First-principles data

With B3LYP-D4/C-PCM with no outer waters, we obtain for [Ru(C10H12N2O8)(OH)]2− in water (octahedral, doublet, ligand bound by 2 amine N and 3 carboxyl O; ligand, in any protonation state: ethylenediaminetetraacetate) a shortest ruthenium–carboxyl oxygen bond length of 2.023 angstrom, a maximum Ru–O(carboxyl) bond distance of 2.118 angstrom, a shortest interatomic distance from Ru to the ligand's amine N of 2.110 angstrom, a longest bond from Ru to a ligand amine N of 2.134 angstrom and a ruthenium–hydroxide bond length of 1.982 angstrom.